Computed values

1. CoAuIn₃ (P3m1, No. 156), under 3 GPa: PBEsol intrinsic resistivity at 300 K 10 uOhm cm
2. Pt₂PdGa (P4/mmm, No. 123): PBEsol intrinsic resistivity at 300 K 5 uOhm cm
3. BaSr₄ (R3̄m, No. 166): r²SCAN (remark: doubtful) intrinsic resistivity at 300 K 61 uOhm cm
4. SrCdZn₂Sn (Imm2, No. 44): PBEsol intrinsic resistivity at 300 K 21 uOhm cm